Computed values

Crystal  Space group  Theory  Total magnetic moment per atom [μB/atom]
MgRhGe  P4/nmm  r²SCAN  0.00